HSE06-D3(BJ)//r²SCAN+rVV10 with a ωB97M-V cluster correction run on Si0.5Ge0.5(100)-(2×1), with one Cl on each dimer atom, etch step (*Ge)2(*GeCl)SiCl + Cl(g) → (*Ge)(*GeCl)SiCl2 + *Ge• (Cl• breaking the Si-Ge back bond, from the Si side), at a site where one Si atom starts bonded to Cl at 2.04, Ge at 2.38, Ge at 2.39, Ge at 2.46 Å, 1.22 nm² cell (remark: r2SCAN+rVV10 missed its lab check on barriers; one random arrangement of the alloy; semilocal DFT tends to lower or remove radicals' barriers; the saddle may be that of another motion) finished: activation energy from the adsorbed state = 0.02 eV
r²SCAN+rVV10 on r²SCAN geometries run on Zn atom inserted into amorphous WO3, midgap Fermi level (remark: not checked against measurements; a learned potential made the glass) finished: energetically favored charge state = 2 e
transition-state theory on RPBE with r²SCAN+rVV10's prefactor run on one Bi adatom at the A step of Ag(111), the step with a square microfacet (remark: the same calculation in r2SCAN+rVV10 missed its lab check on barriers; the prefactor is assumed, and may be tenfold off; only a scale, as the barrier is under 3 kT) finished: step-edge exchange rate per path for adatom descent at 25 °C = 9.1e+10 s⁻¹, step-edge exchange rate per path for adatom descent at 100 °C = 1.6e+11 s⁻¹, step-edge exchange rate per path for adatom descent at 250 °C = 2.9e+11 s⁻¹, step-edge exchange rate per path for adatom descent at 400 °C = 4e+11 s⁻¹
PBEsol on HSE06 geometries run on zircon-type HfO4Si, (B_Si + Y_Hf) complex, charge -1, spin 1/2, about Cs symmetry, nucleus: Hf with 8 O at 2.06 to 2.45 Å, 2.2 Å from the atom with the most spin finished: net spin within the atom's Voronoi cell = 0.000 electrons
HSE06 run on wurtzite GaN, (Li_Ga + S_N) complex, lowest-energy structure taken separately for each charge (remark: not checked against measurements) finished: lowest principal value of the force dipole tensor at defect charge q = -1, Fermi level at the top of the valence band (positive when it dilates the crystal) = 11.9 eV, intermediate principal double-force moment of the defect (elastic dipole, positive = expansive), charge -1, Fermi level at the top of the valence band = 12.9 eV, most positive principal value of the elastic dipole tensor for charge state -1, Fermi level pinned at the VBM (positive for an expansive defect) = 15.4 eV
HSE06 run on tetragonal O3SrTi, Tc_Ti, charge -1, spin 1, about C2h symmetry, nucleus: Ti with 6 O at 1.87 to 2.00 Å, 3.88 Å from the atom with the most spin, mean of 2 alike (remark: hardly checked against measurements for such a metal; some of the distortion may be the host's own) finished: ⁴⁷Ti principal hyperfine coupling constant (smallest in magnitude) = -0.04 MHz, intermediate-magnitude principal value of the ⁴⁷Ti hyperfine tensor = 0.29 MHz, largest-magnitude principal value of the ⁴⁷Ti hyperfine tensor = -1.49 MHz, a_iso^core(⁴⁷Ti) = -1.41 MHz
r²SCAN+rVV10 run on alpha-cristobalite SiO2 (101) surface carrying 4.9 × 10¹⁴ single silanols/cm², loss peak (mostly the O-C stretch of CH3 bonded to O) in the infrared difference spectrum (after less before, reacting groups only, field normal to the surface, 20 cm-1 line width) of the step O-Hf(OMe)3* → O-HfH(OMe)2* + H2C=O (earlier: Hf(OMe)4 monomer binds at O-H and loses OMe as MeOH), simulation cell of 1.6 nm² (remark: not checked against measurements; the product may have lower forms) finished: loss of infrared intensity per cell, expressed as that of a single line of equal height = 160 km/mol
LAK on r²SCAN geometries run on non-crystalline Ga-Zn oxide of metal composition Ga:Zn = 5:1, O atom (bonded to 3 Ga at 1.87 to 1.91 Å), no defects, quench #6 (remark: such values missed their lab check; a learned potential made the glass) finished: oxygen-17 quadrupolar coupling C_Q = 5.99 MHz
r²SCAN run on α-Al2O3, (Mg_Al + H_i) complex, total magnetic moment 1 μB for q = -1 and 0 μB for q = -2, metastable configuration at q = -1 (remark: one charge is never the lowest (negative U); the pair isn't bound at some charges; this method missed its lab check) finished: charge-state transition level (2-/1-) referenced to the VBM = 4.53 eV, charge-state transition level (2-/1-) under the CBM = 2.62 eV
HSE06 on r²SCAN geometries run on non-crystalline In-Ga oxide of metal composition In:Ga = 1:5, O atom (bonded to 1 In and 2 Ga; 2.46 Å from the defect) at an O vacancy holding one H (charge -1; as H on metal; the missing O was bonded to 1 In and 2 Ga; nearest metals Ga at 1.4 Å, Ga at 1.6 Å, In at 2.4 Å, Ga at 2.8 Å and Ga at 3.4 Å) (remark: such values missed their lab check; a learned potential made the glass; metals trap two of the electrons, and in HSE06 such forms are almost never as stable as charge +1) finished: oxygen-17 quadrupolar coupling C_Q = 5.51 MHz
LAK on r²SCAN geometries run on non-crystalline Ga-Zn oxide of metal composition Ga:Zn = 2:1, O atom (bonded to 2 Ga and 1 Zn; to 3 Ga without the defect; 3.64 Å from the defect) at an O vacancy with one H 4.1 Å away (charge -1; as H on metal; the missing O was bonded to 2 Ga and 1 Zn; the metals nearest to the vacant site are Zn at 1.3 Å, Ga at 1.4 Å, Ga at 2.5 Å, Ga at 3.3 Å and Ga at 3.7 Å) (remark: such values missed their lab check; a learned potential made the glass; metals trap two of the electrons; includes a lasting rearrangement of the glass) finished: oxygen-17 quadrupolar coupling C_Q = 4.84 MHz
RPBE//rev-vdW-DF2 run on H2O* on PhEt-covered Ru(10-15) (1.8 PhEt nm⁻²), 1.69 nm² cell, PhEt: ethylbenzene (remark: the same calculation in rev-vdW-DF2 missed its lab check on clean surfaces) finished: adsorption energy E_ads (negative = bound) = -0.14 eV